First-principles data

| crystal | symmetry | case | theory | remark | formation energy [eV] |
|---|---|---|---|---|---|
| NbWS₃Se | P3m1 | neutral O interstitial defect (Oᵢ), vs. pure elements, 24 atoms/cell | PBE+D3(BJ) | - | -0.3 |
| Ag₅SnPbO₆ | P312 | neutral O-site vacancy (V_O), vs. pure elements, 26 atoms/cell | r2SCAN+rVV10 | doubtful: it includes the strain energy of another functional's geometry | 2.1 |
| Pd₂Au | Immm | neutral Au-site vacancy (V_Au), 27-atom host supercell, Au-rich regime | rev-vdW-DF2 | doubtful: it includes the strain energy of another functional's geometry | 1.3 |
| lanthanum oxyiodide | P4/nmm | neutral I-site vacancy (V_I), vs. pure elements, 24 atoms/cell | LDA | - | 4.1 |
| Zn₂SnGeO₆ | R3 | neutral Ge-site vacancy (V_Ge), vs. pure elements, 40 atoms/cell | MACE-MPA-0 (machine-learned potential) | - | 9.2 |
| In3Ga5Te3Se5 | P3m1 | neutral In-on-Ga antisite (site 2 of 5), 48-atom cell, from the pure elements | PET-MAD-S 1.6+D3(BJ) (machine-learned potential) | - | -0.1 |
| Cu2ZnSnS2Se2 | Fmm2 | neutral S vacancy, 32-atom cell, from the pure elements | r2SCAN+rVV10 | doubtful: it includes the strain energy of another functional's geometry | 2.4 |
| tungsten diselenide | P6₃/mmc | neutral W-site vacancy (V_W), in-plane strain: -4.5% biaxial, plane: (0001), cell size: 24 atoms, μ_Se at the Se-rich limit | PET-OMat-S+D3(BJ) (machine-learned potential) | - | 2.6 |
| Pd2Si | Pnma | neutral Pd-on-Si antisite, 24-atom cell, Pd-rich | PET-OMat-S (machine-learned potential) | - | 0.1 |
| MoTi | Pm3̄m | neutral Ti on the Mo site (Ti_Mo), 32-atom host supercell, Mo-rich regime | PET-OMat-S (machine-learned potential) | - | 0.0 |
| willemite-II silicon nitride | - | neutral Si-site vacancy (V_Si), 28-atom host supercell, N-rich regime | PBE | doubtful | 7.9 |
| Mg₂Cd₃Hg₃Se₈ | P222 | neutral Se self-interstitial (Seᵢ), vs. pure elements, 32 atoms/cell | r2SCAN | doubtful: it includes the strain energy of another functional's geometry | 1.1 |
| C | I41/amd | neutral O interstitial, under -1% of biaxial strain in the (001) plane, 32-atom cell, from the pure elements | MACE-MPA-0 (machine-learned potential) | - | 9.4 |
| Ba₂SbVO₆ | P4/mmm | neutral Cu interstitial defect (Cuᵢ), vs. pure elements, 30 atoms/cell | PBE | doubtful | 4.3 |
| In₂Al₂AsSb₃ | Pm | neutral Sb-site vacancy (V_Sb) (site 3 of 6), vs. pure elements, 32 atoms/cell | PBEsol | doubtful: it includes the strain energy of another functional's geometry | 2.4 |
| GaVC2 | R3m | neutral V-on-Ga antisite, 28-atom cell, from the pure elements | SevenNet-0 (machine-learned potential) | - | -1.6 |